Simulation summary

Q: What does SevenNet-0 (machine-learned potential) give for Ir2 Ni1 Pt1 Si4 (Pm) (-1.2% biaxial strain in the (100) plane)?
A: The energy difference ΔE with respect to the unstrained lattice is 2.842 meV per atom and the ⟨σ_∥⟩ (tension positive) is -2.734 GPa.

Q: What does rev-vdW-DF2 give for GeSe (P63mc)?
A: The total energy with respect to the NaCl-type structure is 153.0 meV per atom.

Q: What does DFT-PBE give for Al2 As1 B2 N3 (Pmm2)?
A: The unit-cell parameter a is 2.821 angstrom, the length of lattice vector b is 3.115 angstrom, the unit-cell edge length c is 9.212 angstrom, the D_calc is 3.949 g cm⁻³ and the mean distance to the closest neighbouring atom is 1.763 angstrom.

Q: What does DFT-r2SCAN give for InAl3AsBi3 (Cm) (+2.4% biaxial strain in the (001) plane, other dimensions held)?
A: The energy difference ΔE with respect to the unstrained lattice is 11.72 meV per atom and the ⟨σ_∥⟩ (tension positive) is 2.393 GPa.

Task: estimate the r²SCAN+D3(BJ) result for ordered Hf0.5Zr0.5TaTe4 (P2/m) (+2.4% uniaxial strain along [010]).
Answer: V/N 29.1 Å³/atom

Q: What does DFT-PBEsol give for ordered In0.5Ga0.5N (P3m1) (+1.5% uniaxial strain along [1-100], other dimensions held) (remark: doubtful: the gap is so narrow that the bands may be inverted)?
A: The conduction-band effective mass is 0.05 m_0.

Task: estimate the MACE-MPA-0 (machine-learned potential) result for Ge1 O8 Si2 Zr1 (P-1).
Answer: formation energy from the elements -2.61 eV per atom

Q: What does SevenNet-l3i5 (machine-learned potential) give for Co2 Pd3 Si10 (I4/mmm) (remark: doubtful: it relaxed to a cell whose proportions differ from the given one's by over 8%)?
A: The single-crystal elastic constant C44 is 15.38 GPa.